DFT results

With BLYP, we obtain for Zr4PtZn (space group Cmmm, orthorhombic) an energy of formation of -0.48 eV/atom. Calculations on Hf4InGeN2 (space group P-6m2, hexagonal) with DFT-PBEsol yield an energy of formation of -1.18 eV/atom. Calculations on ZrTiSi (space group I4/mmm, tetragonal) with RPA@r2SCAN yield an energy of formation of -0.76 eV/atom. Calculations on Cd2HgSe3 (space group Cc) with MS2 (remark: doubtful: it includes the strain energy of another functional's geometry) yield an energy of formation of -0.45 eV/atom. With revTPSS, we obtain for Bi2OSe2 (space group Cmc21, orthorhombic) (remark: doubtful: it includes the strain energy of another functional's geometry) an energy of formation of -0.68 eV/atom. With TPSS, we obtain for Pt2CuAl (space group P4/mmm, tetragonal) an energy of formation of -0.70 eV/atom. Calculations on iridium monoboride (space group P63/mmc, hexagonal) with PBEsol+SOC yield an energy of formation of -0.19 eV/atom. With DFT (LDA), we obtain for RbAgCl2 (space group P4/nmm, tetragonal) an energy of formation of -1.32 eV/atom. With rev-vdW-DF2, we obtain for YGaSe3 (space group P3m1) an energy of formation of -1.23 eV/atom. Calculations on ZrAuAl (space group P-6m2, hexagonal) with DFT-r2SCAN (remark: doubtful: the cell's symmetry or starting geometry may have kept it from a lower structure) yield an energy of formation of -0.69 eV/atom. With DFT-PBEsol, we obtain for ZrNbGaC (space group P-6m2, hexagonal) an energy of formation of -0.72 eV/atom. Calculations on In2Al4P5Sb (space group P3m1, trigonal) with DFT-PBEsol yield an energy of formation of -0.34 eV/atom.